Calculated properties

SevenNet-0 (machine-learned potential) gives Sb substituting for Mg in Mg6SiO8 in Fm-3m (1 in 12) a substitution energy of 7.4 eV.
rev-vdW-DF2 gives Y substituting for Sr in BaSr2Ca3 in P4/mmm, tetragonal (substituted fraction x = 1/8) (remark: doubtful: it includes the strain energy of another functional's geometry) a substitution energy of 0.5 eV.